First-principles data

aqueous species Mg(NO$_{3}$)(H$_{2}$O)$_{5}$⁺, octahedral, singlet, ligand bound by 1 O; ligand, in any protonation state: nitrate by ωB97M-V/SMD//B3LYP-D4 with no outer waters → Wiberg bond order from Mg to the ligand's O 0.10, lowest Wiberg bond order from Mg to water 0.09, highest Wiberg bond order from Mg to water 0.10